Simulation summary

We ran hybrid DFT (HSE06) on a hydrogen interstitial next to a hydrogen interstitial in c-boron nitride (charge +1, spin 1/2, about C3v symmetry, nucleus: B with 2 H at 1.31 to 1.42 Å and 3 N at 1.50 to 1.51 Å, 1.31 Å from the atom with the most spin) (remark: this charge is never the stable one; in a test radical the isotropic part was over 25% off the all-electron value) and found that its principal ¹¹B hyperfine value (smallest in size) is 13.8 MHz, its principal ¹¹B hyperfine value (middle in size) is 13.8 MHz, its principal ¹¹B hyperfine value (largest in size) is 92.1 MHz and its core-polarization part of the isotropic ¹¹B hyperfine coupling is -30.1 MHz.